With HSE06, we obtain for a TiSn9O20(0 1 0) slab (C2/m, #12) (outermost layer 5 O, subsurface TiSn9O10, from the bulk band edges) a conduction band minimum below the vacuum level of 5.8 eV.